Ca3AgAl3Ge2 (P-62m) by DFT-r2SCAN -> bulk modulus 64 GPa
Ti8O13 (P-1) by r2SCAN+U+rVV10 -> bulk modulus 185 GPa